Formula; Symmetry; Case; Method; Remark; Substitution energy [eV]
Zr3IrGa5; P31m, trigonal; Sn replacing Ga (Sn_Ga) (12-fold site), 1 of 15 replaced; r2SCAN+SOC; doubtful: it includes the strain energy of another functional's geometry; 1.0
chalcopyrite CuBS2; -; In replacing Cu (In_Cu), 1 of 10 replaced; MACE-MPA-0 (machine-learned potential); -; 1.2
1T-titanium diselenide; -; As replacing Ti (As_Ti), 1 of 9 replaced; HSE; doubtful: it includes the strain energy of another functional's geometry; 4.2
Sr2CaWN4; Pmn21, orthorhombic; Nb replacing W (Nb_W), 1 of 4 replaced; vdW-DF-C09; doubtful: it includes the strain energy of another functional's geometry; 1.0
MgHg4Te5; Cm; Sb substituting for Te (site 5 of 5), 1 in 15; vdW-DF; doubtful: it includes the strain energy of another functional's geometry; 1.2
MoPt9In2; P4/mmm, tetragonal; Zn replacing Pt (Zn_Pt) (site 3 of 4), 1 of 18 replaced; PET-MAD-S 1.6 (machine-learned potential); -; 0.1
akimotoite (magnesium metasilicate); -; Pt replacing Si (Pt_Si), 1 of 8 replaced; MACE-MPA-0 (machine-learned potential); -; 7.1
La8FeGa2; P-1; Ba substituting for La (next to 4 Ga and 10 La), 1 in 24; HSE; -; 0.5
Hf2Nb2In; I4/mmm, tetragonal; Mg replacing In (Mg_In), 1 of 5 replaced; HSE; -; 0.7
AgZn2MnS4; I-42m, tetragonal; Al replacing Zn (Al_Zn), 1 of 8 replaced; HSE; -; -2.1
WC-type molybdenum monocarbide; -; Cr replacing Mo (Cr_Mo), 1 of 18 replaced; SOGGA; doubtful: it includes the strain energy of another functional's geometry; 0.7
CaCoSi; P4/nmm, tetragonal; Au replacing Co (Au_Co), 1 of 8 replaced; r2SCAN+rVV10; -; 0.6
Zr5ZnSn3; P63/mcm, hexagonal; Ga replacing Sn (Ga_Sn), 1 of 12 replaced; rMS-RPBEl; doubtful: it includes the strain energy of another functional's geometry; 0.5
alpha-lead dioxide; -; Fe replacing Pb (Fe_Pb), 1 of 8 replaced; GGA-PBEsol; doubtful; -0.4
M'-type gadolinium tantalate; -; Ge replacing Ta (Ge_Ta), 1 of 4 replaced; GGA-PBEsol; -; 6.5
Ba3Au4Al4; I-42m, tetragonal; Sr replacing Ba (Sr_Ba), 1 of 9 replaced; PET-OMat-S (machine-learned potential); -; -0.1
rhombohedral BiAlO3; R3c; Li substituting for Bi, 1 in 8; r2SCAN-L; doubtful: it includes the strain energy of another functional's geometry; 1.6
BaIr8P4; P-1, triclinic; As replacing P (As_P), 1 of 8 replaced; DFT-LDA; doubtful: it includes the strain energy of another functional's geometry; 1.3
SrLa2S2F4; I4/mmm; Hf substituting for La, 1 in 10; HSE; -; 3.6
C40 chromium disilicide; P6222, hexagonal; S replacing Si (S_Si), 1 of 18 replaced; SevenNet-0+D3(BJ) (machine-learned potential); -; 0.4
TiMo5IrAg; Pmm2, orthorhombic; Cd replacing Ag (Cd_Ag), 1 of 4 replaced; HSE; -; -0.2
Ba3Cr2S6; R-3c, rhombohedral; Cs replacing Ba (Cs_Ba), 1 of 12 replaced; GGA-PBEsol; not the ground state; 2.6
Ti4Nb4Rh; I4/mmm, tetragonal; Ta replacing Nb (Ta_Nb), 1 of 12 replaced; SOGGA; doubtful: it includes the strain energy of another functional's geometry; 0.1
Ba2RuN2; I4/mmm; La substituting for Ba, 1 in 10; SOGGA; -; -0.9
In2Ga5Sb7; I-4m2, tetragonal; Cd replacing Ga (Cd_Ga) (site 1 of 3), 1 of 10 replaced; SOGGA; -; 0.6
ordered Mg0.5Cd0.25Hg0.25Se; I-42m, tetragonal; As replacing Se (As_Se), 1 of 16 replaced; r²SCAN; -; 2.4
CaF2-type cobalt disilicide; -; Ir replacing Si (Ir_Si), 1 of 32 replaced; PET-MAD-S 1.6 (machine-learned potential); -; 0.7
V3Ru5; Pbam, orthorhombic; Fe replacing vanadium (Fe_V) (8-fold site), 1 of 12 replaced; r²SCAN; -; 1.2
HfNi2Si2; I4/mmm, tetragonal; Au replacing Hf (Au_Hf), 1 of 5 replaced; MACE-MPA-0 (machine-learned potential); -; 3.6
tin monoselenide (SnSe); I4/mmm, tetragonal; Bi replacing Se (Bi_Se), 1 of 18 replaced; r²SCAN; -; 1.7
ordered Mg0.25Cd0.5Zn0.25Te; R3m, rhombohedral; P replacing Te (P_Te) (next to 1 Cd and 3 Zn), 1 of 16 replaced; PET-OMat-S (machine-learned potential); -; 1.1
Hf5Ru3; P4/mmm; Ir substituting for Ru (site 1 of 2), 1 in 12; r²SCAN; -; -0.6